First-principles data

Li7Ge2VO10 (#8) by r2SCAN => electronic contribution to the dielectric constant from r2SCAN 2.96
alpha-UO3 (P-3m1) by r2SCAN => electronic contribution to the dielectric constant from r2SCAN 8.96
lanthanum silver oxide LaAgO2 (#166) by r2SCAN => electronic contribution to the dielectric constant from r2SCAN 5.21
CoPS (cobalt phosphosulfide) (#31) by r2SCAN => electronic contribution to the dielectric constant from r2SCAN 17.02
KAg2SbS4 (#121) by r2SCAN => electronic contribution to the dielectric constant from r2SCAN 5.92
GaSbO4 (gallium antimonate) (#109) by r2SCAN => electronic contribution to the dielectric constant from r2SCAN 4.04
AgBiP2S6 (#149) by r2SCAN => electronic contribution to the dielectric constant from r2SCAN 5.54
InSiHS (P-3m1) by r2SCAN => electronic contribution to the dielectric constant from r2SCAN 5.94
PbCl2 (Fm-3m) by r2SCAN => electronic contribution to the dielectric constant from r2SCAN 4.29 [experimental value: PbCl2 (Pnma): electronic permittivity = 4.5 (square of refractive index)]
Li2BaGeO4 (#152) by r2SCAN => electronic contribution to the dielectric constant from r2SCAN 3.14
BaSrYSbO6 (#216) by r2SCAN => electronic contribution to the dielectric constant from r2SCAN 3.81
NaNbO3 (R3c) by r2SCAN => electronic contribution to the dielectric constant from r2SCAN 4.83
NbSBr (#160) by r2SCAN => electronic contribution to the dielectric constant from r2SCAN 11.60
cesium lithium silver telluride Cs3LiAg2Te3 (#156) by r2SCAN => electronic contribution to the dielectric constant from r2SCAN 5.49
Zn3AsBr3 (Pm) by r2SCAN => electronic contribution to the dielectric constant from r2SCAN 4.76
PbBeGeO4 (#82) by r2SCAN => electronic contribution to the dielectric constant from r2SCAN 3.92
SrGeO3 (Pm-3m) by r2SCAN => electronic contribution to the dielectric constant from r2SCAN 4.28
KZnAsO4 (#9) by r2SCAN => electronic contribution to the dielectric constant from r2SCAN 2.77
barium tin sulfide BaSnS2 (#14) by r2SCAN => electronic contribution to the dielectric constant from r2SCAN 6.48
Cd(NO3)Cl (#7) by r2SCAN => electronic contribution to the dielectric constant from r2SCAN 2.90
BeGeN2 (#26) by r2SCAN => electronic contribution to the dielectric constant from r2SCAN 4.90
SnGe2O6 (#162) by r2SCAN => electronic contribution to the dielectric constant from r2SCAN 4.07
thallium magnesium fluoride Tl2MgF4 (#139) by r2SCAN => electronic contribution to the dielectric constant from r2SCAN 3.32
Rb2GaBrF4 (#123) by r2SCAN => electronic contribution to the dielectric constant from r2SCAN 2.44